## gas-phase reaction e + InO → In⁺ + O + 2e
r2SCAN-D4//ωB97X-D3(BJ) results
remark: not checked against measurements
thermodynamic threshold energy at 0 K: 9.39 eV